{"compound": "one Co atom adsorbed on two epitaxial Co monolayers constrained to the in-plane lattice of their Cu(100) substrate", "method": "PBEsol", "remark": "the same calculation in r2SCAN+rVV10 missed its lab check on metal adatoms; the added element's arrangement is assumed", "adsorption energy relative to the free atom (negative = bound) [eV]": -5.006}